CaLaPTe [R3m] by r2SCAN+SOC => valence split off energy 0.44 eV, valence spin splitting 0.00 meV, conduction spin splitting 0.00 meV, conduction spin splitting coefficient α 0.15 eV Å
LiAuGa2Te4 [I-4] by r2SCAN+SOC => valence split off energy 0.59 eV, valence spin splitting 0.00 meV, valence spin splitting coefficient α 0.18 eV Å, conduction spin splitting 0.00 meV, conduction spin splitting coefficient α 0.27 eV Å
vacancy-ordered double perovskite Cs2SnBr6 [Fm-3m] by r2SCAN+SOC => valence split off energy 0.31 eV, valence spin splitting 0.00 meV, valence spin splitting coefficient α 0.00 eV Å, conduction spin splitting 0.00 meV, conduction spin splitting coefficient α 0.00 eV Å
Ca2MgAsP [Cmc2_1] by r2SCAN+SOC => valence split off energy 0.15 eV, valence spin splitting 41 meV, valence spin splitting coefficient α 0.60 eV Å, conduction spin splitting 0.00 meV
La2OSBr2 [Pmc2_1] by r2SCAN+SOC => valence split off energy 0.27 eV, valence spin splitting 12 meV, valence spin splitting coefficient α 0.24 eV Å, conduction spin splitting 0.00 meV
La5YN6 [C2/m] by r2SCAN+SOC => valence split off energy 0.31 eV, valence spin splitting 0.00 meV, valence spin splitting coefficient α 0.00 eV Å, conduction spin splitting 0.00 meV, conduction spin splitting coefficient α 0.00 eV Å
ordered Sr0.5Ca0.5S [P4/nmm] by r2SCAN+SOC => valence split off energy 0.098 eV, valence spin splitting 0.00 meV, valence spin splitting coefficient α 0.00 eV Å, conduction spin splitting 0.00 meV, conduction spin splitting coefficient α 0.00 eV Å
Fr3IrH6 [Fm-3m] by r2SCAN+SOC => valence split off energy 0.53 eV, valence spin splitting 0.00 meV, valence spin splitting coefficient α 0.00 eV Å, conduction spin splitting 0.00 meV, conduction spin splitting coefficient α 0.00 eV Å
Ca3AsBr2Cl [P4/mmm] by r2SCAN+SOC => valence split off energy 0.22 eV, valence spin splitting 0.00 meV, valence spin splitting coefficient α 0.00 eV Å, conduction spin splitting 0.00 meV, conduction spin splitting coefficient α 0.00 eV Å
ordered Ge0.1875Si0.8125 [P1] by r2SCAN+SOC => valence split off energy 0.096 eV, valence spin splitting 0.00 meV, conduction spin splitting 0.00 meV
HgCdGeSe4 [I-4] by r2SCAN+SOC => valence split off energy 0.34 eV, valence spin splitting 0.00 meV, valence spin splitting coefficient α 0.19 eV Å, conduction spin splitting 0.00 meV
Mg2ZnS3 [Cc] by r2SCAN+SOC => valence split off energy 0.070 eV, valence spin splitting 0.00 meV, conduction spin splitting 0.00 meV
Si(CN2)2 [Pn-3m] by r2SCAN+SOC => valence split off energy 0.010 eV, valence spin splitting 0.00 meV, valence spin splitting coefficient α 0.00 eV Å, conduction spin splitting 0.00 meV, conduction spin splitting coefficient α 0.00 eV Å
ordered Cs0.75K0.25F [Cmmm] by r2SCAN+SOC => valence split off energy 0.21 eV, valence spin splitting 0.00 meV, valence spin splitting coefficient α 0.00 eV Å, conduction spin splitting 0.00 meV, conduction spin splitting coefficient α 0.00 eV Å
ordered RbBr0.5Cl0.5 [R-3m] by r2SCAN+SOC => valence split off energy 0.41 eV, valence spin splitting 0.00 meV, valence spin splitting coefficient α 0.00 eV Å, conduction spin splitting 0.00 meV, conduction spin splitting coefficient α 0.00 eV Å
chalcopyrite Ga0.5Al0.5As by r2SCAN+SOC => valence split off energy 0.31 eV, valence spin splitting 0.00 meV, conduction spin splitting 0.00 meV
AgSbS [Pnma] by r2SCAN+SOC => valence split off energy 0.15 eV, valence spin splitting 0.00 meV, valence spin splitting coefficient α 0.00 eV Å, conduction spin splitting 0.00 meV, conduction spin splitting coefficient α 0.00 eV Å
Ca4SbNTe [Cmcm] by r2SCAN+SOC => valence split off energy 0.38 eV, valence spin splitting 0.00 meV, valence spin splitting coefficient α 0.00 eV Å, conduction spin splitting 0.00 meV, conduction spin splitting coefficient α 0.00 eV Å
ordered MgSe0.2S0.8 [I4/mmm] by r2SCAN+SOC => valence split off energy 0.18 eV, valence spin splitting 0.00 meV, valence spin splitting coefficient α 0.00 eV Å, conduction spin splitting 0.00 meV, conduction spin splitting coefficient α 0.00 eV Å
BaSrSeS [R3m] by r2SCAN+SOC => valence split off energy 0.29 eV, valence spin splitting 0.00 meV, conduction spin splitting 0.00 meV
Cs2Hg2Te2S [C2/m] by r2SCAN+SOC => valence split off energy 0.44 eV, valence spin splitting 0.00 meV, valence spin splitting coefficient α 0.00 eV Å, conduction spin splitting 0.00 meV, conduction spin splitting coefficient α 0.00 eV Å
SrZnOSe [Cmc21] by r2SCAN+SOC => valence split off energy 0.26 eV, valence spin splitting 0.00 meV, valence spin splitting coefficient α 0.12 eV Å, conduction spin splitting 0.00 meV, conduction spin splitting coefficient α 0.07 eV Å
Sr5OSe4 [I4] by r2SCAN+SOC => valence split off energy 0.36 eV, valence spin splitting 0.00 meV, conduction spin splitting 0.00 meV
ordered CdTe0.5S0.5 [P-4m2] by r2SCAN+SOC => valence split off energy 0.52 eV, valence spin splitting 0.00 meV, conduction spin splitting 0.00 meV